First-principles data

Crystal, Symmetry, Method, Result
NpSe4Br6, "P-1, triclinic", r²SCAN+rVV10 shifted to the HSE06 gap, n(589 nm) at 23° from c 2.49; real part of the refractive index at 589 nm with the electric field 30° off the a axis 2.92; index of refraction at 46° to the b-axis for a wavelength of 589 nm 3.31
InNH3F3, "Aem2, orthorhombic", r²SCAN+rVV10, electron effective mass along the c axis 0.52 m₀; m_e*[010] 0.54 m₀; electron effective mass along a 0.54 m₀
Y8Si3Te4S, "R-3m, rhombohedral", r²SCAN+rVV10, zz component of the Si electric-field-gradient tensor in its principal axis system -0.26 ×10²¹ V/m²; (V_xx − V_yy)/V_zz at the Si site 0.90; zz component of the S electric-field-gradient tensor in its principal axis system 0.35 ×10²¹ V/m²; (V_xx − V_yy)/V_zz at the S site 0.00; modulus of the sulfur nuclear quadrupole coupling e²Qq/h 0.588 MHz; frequency of the uppermost S NQR line 0.294 MHz
HgAg2O4, "I41/a, tetragonal", r²SCAN shifted to the HSE06 gap, long-wavelength refractive index 2.92; high-frequency relative permittivity 8.54; refractive index at a wavelength of 589 nm 3.37; long-wavelength Δn 0.371; birefringence at 589 nm 0.526; energy at which direct absorption first reaches 1 per micrometre 1.90 eV
Ca2Pd7InP3, I-4m2, DFT-r2SCAN, ε_2 at 3 eV excluding the intraband (Drude) term 7.7; ε_2 at 5 eV excluding the intraband (Drude) term 5.4
C16H10Cu3N7S3, "P1, triclinic", r²SCAN+rVV10, number of 3d electrons per copper atom in filled states 9.7; occupied Cu 3d band centre relative to the VBM -1.50 eV; number of 2p electrons per carbon atom in filled states 2.5; occupied C 2p band centre relative to the VBM -6.23 eV; number of 2p electrons per nitrogen atom in filled states 3.5; occupied N 2p band centre relative to the VBM -5.88 eV
In4P6S18, "P21/c, monoclinic", r²SCAN+rVV10 shifted to the HSE06 gap, long-wavelength refractive index 2.48; high-frequency relative permittivity 6.16; refractive index at a wavelength of 589 nm 2.63; long-wavelength Δn 0.274; birefringence at 589 nm 0.335; energy at which direct absorption first reaches 1 per micrometre 3.12 eV
CeLa2Cs3S6, "C2/m, monoclinic", r²SCAN+rVV10, number of 4f electrons per cerium atom in filled states 1.2; occupied Ce 4f band centre relative to the VBM -0.28 eV; number of 3p electrons per sulfur atom in filled states 4.9; occupied S 3p band centre relative to the VBM -2.91 eV